diamond cubic elemental silicon in Fd-3m, point defect Cu_i, neutral, 1 unpaired electron by HSE06 hybrid DFT -> copper–silicon distance for the 4 closest silicon neighbors 2.42 Å, radial force constant k_r between Cu and each of its 4 nearest Si neighbours 3.2 eV/Å², d(Cu–Si) for the 5th–10th nearest Si atoms 2.73 Å, radial spring constant between copper and the 5th to 10th closest silicon atoms 0.8 eV/Å²